First-principles data

* β-N4Si3, C incorporated on the N sublattice adjacent to Ti incorporated on the Si sublattice, charge -1, on the N site with 3 Si at 1.73 to 1.74 Å: DFT-r2SCAN ⟨q_Bader⟩ over 3 N atoms at 2.3 Å from the defect centre -2.11 e, ⟨q_Bader⟩ over 2 Si atoms at 2.4 Å from the defect centre 3.02 e, Bader partial charge q on one silicon atom lying 3.0 Å from the defect center 3.09 e, ⟨q_Bader⟩ over 2 Si atoms at 3.1 Å from the defect centre 3.09 e, ⟨q_Bader⟩ over 2 N atoms at 3.1 Å from the defect centre -2.32 e, ⟨q_Bader⟩ over 2 N atoms at 3.5 Å from the defect centre -2.32 e
* wurtzite GaN [P63mc], Al on Ga's site next to F on N's site, charge +2, atom: N with 1 Al at 1.85 Å and 3 Ga at 1.96 to 1.98 Å, 1.8 Å from the defect: DFT-r2SCAN ground-state Bader charge of N -1.83 e, Bader charge difference Δq of N (defective minus pristine crystal) -0.22 e
* dehydrated amorphous SiO2 with strained, exposed Si sites and 1.4 free OH/nm², N atom (bonded to 2 C and Si, and to Si of the surface) of intact adsorbed trimethyl(pyrrolidino)silane, coverage 0.69 per nm²: r²SCAN on r²SCAN+rVV10 geometries (remark: one small patch, and a learned potential made the glass; the surface is metastable, as it has a lower form) ground-state Bader charge of N -1.56 e, Bader charge of N with the core hole (hole charge included) -1.35 e, ΔN_Bader of the adsorbate (core-hole state minus ground state, overestimates charge transfer) 0.14
* wurtzite AlN [P6_3mc], Mg incorporated on the Al sublattice adjacent to a N monovacancy, charge +2: DFT-r2SCAN ⟨q_Bader⟩ over 3 N atoms at 2.4 Å from the defect centre -2.36 e, ⟨q_Bader⟩ over 2 Al atoms at 2.9 Å from the defect centre 2.31 e, Bader partial charge q on one nitrogen atom lying 2.9 Å from the defect center -2.40 e, Bader partial charge q on one aluminum atom lying 3.1 Å from the defect center 2.37 e, ⟨q_Bader⟩ over 2 Al atoms at 3.2 Å from the defect centre 2.40 e, ⟨q_Bader⟩ over 2 N atoms at 3.3 Å from the defect centre -2.40 e
* clean amorphous InGaZnO4 surface, N atom (in C8H24N4Ta; bonded to 2 C and Ta; N-C 1.45 to 1.46 Å, N-Ta 2.00 Å; one of 2 alike) of the adsorbed product of the step Ta(NMe2)5 → Ta(NMe2)4* + NMe2*, coverage 0.86 per nm²: r²SCAN on r²SCAN+rVV10 geometries (remark: one small patch, and a learned potential made the glass; the product may have lower forms) ground-state Bader charge of N -1.24 e, Bader charge of N with the core hole (hole charge included) -1.17 e, ΔN_Bader of the adsorbate (core-hole state minus ground state, overestimates charge transfer) 0.18, max–min spread in initial-state N 1s chemical shifts among like atoms 0.22 eV
* hydroxylated monoclinic HfO2(-111), with 2.3 terminal OH and 2.3 bridging OH per nm², N atom (bonded to 2 C, and to Hf of the surface) of intact adsorbed pyridine, coverage 0.76 per nm²: r²SCAN on r²SCAN+rVV10 geometries ground-state Bader charge of N -1.36 e, Bader charge of N with the core hole (hole charge included) -1.21 e, ΔN_Bader of the adsorbate (core-hole state minus ground state, overestimates charge transfer) 0.15
* Ru(0001)-(2×2) with 0.25 ML of O in hcp sites, N atom (in C4H12N2Si; bonded to 2 C and Si, and to Ru of the surface) of reacted SiH2(NMe2)2 (split into C4H12N2Si (on O and Ru) and 2 × H (on Ru)), coverage 0.99 per nm²: r²SCAN on r²SCAN+rVV10 geometries (remark: other products may be lower) ground-state Bader charge of N -1.41 e, Bader charge of N with the core hole (hole charge included) -1.29 e, ΔN_Bader of the adsorbate (core-hole state minus ground state, overestimates charge transfer) 0.59
* bare (100) face of TiN, N atom (bonded to 2 C and Hf, and to Ti of the surface; N-C 1.46 to 1.47 Å, N-Hf 2.29 Å, N-surface Ti 2.28 Å; one of 2 alike) of intact adsorbed HfCp(NMe2)3, coverage 0.86 per nm²: r²SCAN on r²SCAN+rVV10 geometries (remark: the hole is probably overscreened in this small cell) Bader charge of N with the core hole (hole charge included) -1.21 e, ΔN_Bader of the adsorbate (core-hole state minus ground state, overestimates charge transfer) 0.63